Computed values

1. Cu2LaGeSi in I4mm: HSE12s D(E) averaged from about 0.2 eV below to about 0.2 eV above E_F 0.242 states/eV per atom